Computed values

Ru2Rh in Cmcm | r²SCAN | stiffness matrix element C11: 569 GPa | stiffness matrix element C12: 193 GPa | stiffness matrix element C13: 180 GPa | stiffness matrix element C22: 557 GPa | stiffness matrix element C23: 181 GPa | stiffness matrix element C33: 643 GPa
ordered Sr0.5Ca0.5Au2 in Immm, orthorhombic | r²SCAN | stiffness matrix element C44: 18.4 GPa | stiffness matrix element C55: 16.7 GPa | stiffness matrix element C66: 25.1 GPa
Ti5Zn2Sn in I4/mmm, tetragonal | r²SCAN | stiffness matrix element C11: 154 GPa | stiffness matrix element C12: 104 GPa | stiffness matrix element C13: 90.0 GPa | stiffness matrix element C33: 158 GPa | stiffness matrix element C44: 93.4 GPa | stiffness matrix element C66: 96.4 GPa
CaPd5As2 in Immm, orthorhombic | r²SCAN | stiffness matrix element C11: 143 GPa | stiffness matrix element C12: 86.4 GPa | stiffness matrix element C13: 93.9 GPa | stiffness matrix element C22: 236 GPa | stiffness matrix element C23: 104 GPa | stiffness matrix element C33: 158 GPa
YCo2As2 in I4/mmm, tetragonal | r²SCAN | stiffness matrix element C11: 238 GPa | stiffness matrix element C12: 67.1 GPa | stiffness matrix element C13: 92.5 GPa | stiffness matrix element C33: 197 GPa | stiffness matrix element C44: 78.9 GPa | stiffness matrix element C66: 66.6 GPa
BaCoIrGe2 in I-4m2 | r²SCAN | stiffness matrix element C11: 149 GPa | stiffness matrix element C12: 44.4 GPa | stiffness matrix element C13: 50.3 GPa | stiffness matrix element C33: 70.6 GPa | stiffness matrix element C44: 49.4 GPa | stiffness matrix element C66: 60.5 GPa
NiAuBi3 in P2_1/m, monoclinic | r²SCAN+rVV10 | stiffness matrix element C46: 3.5 GPa
Ti4WMn5 in P4/mmm, tetragonal | r²SCAN | stiffness matrix element C11: 327 GPa | stiffness matrix element C12: 84.4 GPa | stiffness matrix element C13: 71.9 GPa | stiffness matrix element C33: 282 GPa | stiffness matrix element C44: 67.7 GPa | stiffness matrix element C66: 74.7 GPa